Within DFT (PBEsol), Li2ThSnSe4 in P2/m (-2% biaxial strain in the (001) plane) is found to have a lowest optical phonon at the zone centre (negative if imaginary) of 36.42 cm⁻¹.

BaTa2Se6 in No. 162 was studied in HSE06 hybrid DFT, where its lowest optical phonon at the zone centre (negative if imaginary) equals -56.78 cm⁻¹.

BaBO3 in P1 was studied in r2SCAN meta-GGA, where its lowest optical phonon at the zone centre (negative if imaginary) equals 50.65 cm⁻¹, its mean electronic relative permittivity equals 2.793 and its long-wavelength refractive index (mean over directions) equals 1.671.

CaCd2P2 in P-3m1 was studied in DFT (PBEsol), where its lowest optical phonon at the zone centre (negative if imaginary) equals 76.38 cm⁻¹.

Within AM05, K6AgAuO2 in No. 187 is found to have a lowest optical phonon at the zone centre (negative if imaginary) of 19.21 cm⁻¹.

Within PET-MAD-S 1.6 (machine-learned potential), InB3P2Sb2 in No. 115 is found to have a lowest optical phonon at the zone centre (negative if imaginary) of 81.99 cm⁻¹.

Within PET-OMAD-S (machine-learned potential), Ag2CaPbBr6 in No. 146 is found to have a lowest optical phonon at the zone centre (negative if imaginary) of 32.83 cm⁻¹.

BeO in P42/mnm (-1% uniaxial strain along [110]) was studied in HSE06 hybrid DFT, where its lowest optical phonon at the zone centre (negative if imaginary) equals 190.8 cm⁻¹.